Simulation summary

compound  symmetry  system  theory  remark  result  experimental value
SrCaGe(100) surface  P4/nmm, no. 129  22.0 Å thick film  HISS  -  EA 2.37 eV  -
ZnSe(11-20) surface  R3m, no. 160  9.9 Å thick film  HSEsol  doubtful: it includes the strain energy of another functional's geometry  specific surface energy 0.40 J/m²  ZnSe (F-43m): surface energy 0.6 J/m² ((110) face, fracture energy, fracture experiments)
SrHfP2  R3m  -  DFT-PBEsol  -  second-order elastic constant C13 52.60 GPa; second-order elastic constant C33 168.9 GPa; second-order elastic constant C44 53.22 GPa; Poisson's ratio νH in the Hill approximation 0.261; polycrystalline longitudinal sound velocity 4.820 km/s; shear sound speed (polycrystalline) 2.739 km/s  -
Mg2RuFeO6  R3, no. 146  neutral Li interstitial defect (Li_i), supercell size: 40 atoms, reference: pure elements  SCAN+rVV10  doubtful: it includes the strain energy of another functional's geometry  energy of formation -2.19 eV  -
GeS2  P4_2/nmc, no. 137  substitutional Te on the S site (TeS), 1/16 substitution  PET-OMAD-S+D3(BJ) (machine-learned potential)  -  substitution energy E_sub 1.03 eV  -
Hf7TiMo6  Pm, no. 6  -  PET-MAD-S 1.6 (machine-learned potential)  -  shear sound speed (polycrystalline) 1.875 km/s; Debye temperature from elastic wave velocities 239.6 K  -
Cd2Zn5Te7  R3m, no. 160  neutral Zn monovacancy (VZn) (site 5 of 5), 42-atom host supercell  TM  -  calculated largest gap near EF 0.931 eV; calculated gap between the highest occupied and lowest unoccupied levels 0.000 eV  -
Ti4InSbN2  P-6m2  (11-20) surface, 4.7 Å film  DFT-HSE06  -  E_vac − EF 3.85 eV  -